2H-Si0.5Ge0.5 by GGA-PBE -> energy relative to the Pmma structure 25.77 meV/atom